Calculated properties

DFT-r2SCAN gives the (001) facet of Rb2CoF4 [#139] (13.7-Å-thick slab) a mean density of states in a window of roughly ±0.2 eV centred on E_F of 0.619 states/eV per atom, a spin polarization near the Fermi level of -100 % and a highest spin magnetic moment among all atomic sites of 2.747 μ_B.
SevenNet-0+D3(BJ) (machine-learned potential) predicts that I replacing Cl (ICl) in SrHOCl [#186] (on 1 of 8 sublattice sites) has a ΔE_sub of 1.09 eV.
DFT-PBEsol gives a neutral Si vacancy (VSi) (8-fold site) in NbNiSi2 [#129] (32-atom cell, chemical potentials of the pure elements) a ΔE_f of 2.68 eV.
DFT-r2SCAN gives the (010) surface of CsKC2 [Pnma] (14.6 Å film) an ionization energy of 3.58 eV.
HSE06+D3(BJ) predicts that Cl substituting for Te (site 2 of 2) in Ga8Te2Se5S [P1] (1 in 4) has a calculated E_gap (HOMO-LUMO) of 0.000 eV.
PBEsol+DMFT predicts that MgFeRh4Al2 [#123] has a highest long-lived on-site d-electron moment in the paramagnetic (PM) phase of 2.998 μ_B and a largest instantaneous d-shell magnetic moment of 3.131 μ_B.
DFT-HSE06 predicts that a neutral Sn vacancy in Y10Sn3As3 [P-62m] (32-atom cell, from the pure elements) (remark: doubtful: it includes the strain energy of another functional's geometry) has a ΔE_f of 3.62 eV.
DFT-PBEsol gives the (100) facet of In4GaP4As [#119] (6.2-Å-thick slab) an ionization energy of 5.03 eV.
DFT-r2SCAN predicts that Ag2HgBr2I2 [#5] has a lattice parameter along the a axis of 8.829 Å, a b-axis length of 12.25 Å and a length of lattice vector c of 6.313 Å.
DFT-r2SCAN gives the (001) facet of CaPd4P2 [#136] (9.2-Å-thick slab) a work function φ of 4.16 eV.
AM05 predicts that Br substituting for O in reidite (ZrSiO4) [I41/a] (1 in 16) has a total magnetic moment per cell of 1 μ_B and a highest spin magnetic moment among all atomic sites of 0.536 μ_B.
DFT-r2SCAN gives Pt8PdCu2 [#2] a lattice parameter along the a axis of 3.881 Å, a b-axis length of 6.140 Å and a length of lattice vector c of 7.255 Å.
DFT-r2SCAN gives Fe replacing W (FeW) (site 1 of 2) in NbW3Se8 [#44] (on 1 of 6 sublattice sites) a mean density of states in a window of roughly ±0.4 eV centred on E_F of 0.099 states/eV per atom.
DFT-HSE06 predicts that the (100) facet of YbGa2Al2 [#139] (6.2-Å-thick slab) (remark: doubtful: it includes the strain energy of another functional's geometry) has a surface energy of 0.95 J/m².
DFT (LDA) predicts that Co replacing Cu (CoCu) in Ag2CuSnSe4 [#82] (on 1 of 4 sublattice sites) has a mean density of states in a window of roughly ±0.4 eV centred on E_F of 0.503 states/eV per atom, a spin polarization near the Fermi level of -3.91 %, a total magnetic moment per cell of 2.751 μ_B and a highest spin magnetic moment among all atomic sites of 2.049 μ_B.
DFT-PBEsol gives Sc2Hf3ZrAl6 [#44] a mean density of states in a window of roughly ±0.4 eV centred on E_F of 0.764 states/eV per atom and a ΔE_mix vs. Imma ScZr2Al3 and Imma ScHf2Al3 of 2.145 meV atom⁻¹.